First-principles data

| Compound | Symmetry | Functional | Remark | Highest optical phonon frequency at Γ [1/cm] |
|---|---|---|---|---|
| tetragonal AlIn2Sb3 | I-4m2 | r2SCAN | without LO-TO splitting | 309 |